Formula & System & Functional & Remark & Result \\
\hline
amorphous SiO2 with 4.1 OH per nm² & reaction O-H* + Ru(cymene)(chd) → O-Ru(cymene)(chd·H)* (Ru(cymene)(chd) = (1,3-cyclohexadiene)(p-cymene)ruthenium) at a full inhibitor layer of bis(dimethylamino)dimethylsilane (bound by SiMe2(NMe2)2 + H* → SiC4H12N* + C2H7N; 2.1 per nm²), less one molecule per cell,, 1.45 nm² cell & optB88-vdW//r2SCAN+rVV10 & not checked against measurements; one patch of a glass that a learned potential made; the reference layer relaxed to a lower form; the slab has a lower form & transition-state energy (relative to the separated reactants) -0.51 eV; activation barrier (from the adsorbed state) 0.78 eV; shift of the transition-state energy by the inhibitor (inhibited less uninhibited surface, each at its best site) 0.47 eV; reaction energy (from the separated reactants to the adsorbed products) -0.72 eV \\
clean W(110) & reaction Mo(NMe2)4 → Mo(NMe2)3* + NMe2* (Mo(NMe2)4 = tetrakis(dimethylamido)molybdenum) at a full inhibitor layer of acetylacetone (enol) (bound by Hacac → C5H7O2* + ½ H2; 2.7 per nm²), less one molecule per cell,, A = 1.48 nm² per cell & r2SCAN+rVV10 & not checked against measurements; from a constrained structure, not a true saddle; the top may be a constrained point on the way into the layer & transition-state energy (relative to the separated reactants) 0.07 eV; shift of the transition-state energy by the inhibitor (inhibited less uninhibited surface, each at its best site) 4.88 eV \\
a-Si$_3$N$_4$ with 4.3 NH$_2$/nm² and 4.3 NH/nm² & reaction [C2H3O2]* + MoOF4 → F* + [C2H3O2]MoOF3 at a full inhibitor layer of acetic acid (bound by AcOH + NH2* → C2H3O2* + NH3; 4.3 per nm²), less one molecule per cell,, A = 1.16 nm² per cell & rev-vdW-DF2//r2SCAN+rVV10 & not checked against measurements; from a constrained structure, not a true saddle; its edge-sharing tetrahedra may be unusually reactive; one patch of a glass that a learned potential made; the slab has a lower form & transition-state energy (relative to the separated reactants) 0.68 eV; activation barrier (from the adsorbed state) 1.74 eV \\
bare Ru(0001) & reaction Hf(OtBu)4 → C16H35HfO4* + H* (by C-H scission; Hf(OtBu)4 = tetrakis(tert-butoxo)hafnium) at a full inhibitor layer of 3-hexyne (bound by hexyne → C6H9* + ½ H2; 3.2 per nm²), less one molecule per cell,, 1.57 nm² cell & rev-vdW-DF2//r2SCAN+rVV10 & not checked against measurements & transition-state energy (relative to the separated reactants) 0.93 eV; activation barrier (from the adsorbed state) 1.66 eV; shift of the transition-state energy by the inhibitor (inhibited less uninhibited surface, each at its best site) 2.47 eV; reaction energy (from the separated reactants to the adsorbed products) 0.16 eV \\
amorphous Al$_2$O$_3$ film surface with an areal OH density of 7.2/nm² & reaction O-[C4H12NSi]* + Mo(NMe2)4 → O-Mo(NMe2)3* + [C4H12NSi]NMe2 (Mo(NMe2)4 = tetrakis(dimethylamido)molybdenum) at a full inhibitor layer of bis(dimethylamino)dimethylsilane (bound by SiMe2(NMe2)2 + H* → SiC4H12N* + C2H7N; 1.8 per nm²), less one molecule per cell,, A = 1.11 nm² per cell & HSE06-D3(BJ)//r2SCAN+rVV10 & not checked against measurements; from a constrained structure, not a true saddle; one patch of a glass that a learned potential made; the slab has a lower form; the true top may be higher & transition-state energy (relative to the separated reactants) 1.19 eV \\